First-principles data

[LAK on r²SCAN+rVV10 geometries] 2H-phase MoSe2 (P63/mmc) with 6.25% substitution of P for Se (dopant density 2.0×10²¹ cm⁻³), ordered uncharged dopants in a bulk layered crystal, r2SCAN+rVV10-optimized lattice of the undoped material, spin-orbit effects ignored (remark: the same calculation in HSE06 missed its lab check): calculated dopant-induced band-gap change ΔE_g between host-derived band edges = -0.317 eV
[r²SCAN (VASP)] gallium monophosphide [#216], P-site Se at the (111) ISF, +1 charge state, referenced to the corresponding bulk site on the energetically favored side of the polar fault (remark: not checked against measurements; uncertain by about 0.005 eV from the potential step across the fault): site energy at 0.4 Å from the fault center toward the anion face (hexagonal stacking) = -0.025 eV, E_seg (hexagonal stacking, 2.8 Å from the fault midplane toward the cation face) = -0.021 eV, site energy at 3.6 Å from the fault center toward the anion face (cubic stacking) = -0.002 eV, E_seg (cubic stacking, 5.9 Å from the fault midplane toward the cation face) = 0.003 eV, site energy at 9.9 Å from the fault center toward the anion face (cubic stacking) = 0.001 eV